Simulation summary

Formula  Case  Method  Remark  Equilibrium charge state for any Fermi level position in the Ge gap [e]
O dangling bond (backed by one Ge) with added H near the interface of GeO2 on Ge(001) (model 2)  at a depth of 4.3 Å in amorphous GeO₂ from interface 2  DFT-r2SCAN  one site in one model; shallow levels aren't counted; a lower structure may be missing; includes a wider rearrangement of the stack  0.00